Task: estimate the PBE result for Ag4Hf3O8 in R-3m.
Answer: magnetic moment per atom 0.00 μB per atom

Q: What does r2SCAN give for Hf9Re4Sn in P63/mmc?
A: The magnetic moment per atom is 0.00 μB per atom.

Task: estimate the r2SCAN result for In2W3O12 in P2/c.
Answer: magnetic moment per atom 0.00 μB per atom

Q: What does r²SCAN+rVV10 give for CuCoTe4 in P21/c (remark: the magnetic order is undecided)?
A: The magnetic moment per atom is 0.03 μB per atom.

Q: What does PBEsol give for Tl2Hg2CdTe4 in Cc?
A: The magnetic moment per atom is 0.00 μB per atom.

Task: estimate the r2SCAN result for UW3B6 in P-6m2 (remark: the magnetic order is undecided).
Answer: magnetic moment per atom 0.13 μB per atom

Q: What does r2SCAN give for Ba9Pd in Immm?
A: The magnetic moment per atom is 0.09 μB per atom.

Q: What does r2SCAN give for BaCaBi2 in Imm2?
A: The magnetic moment per atom is 0.00 μB per atom.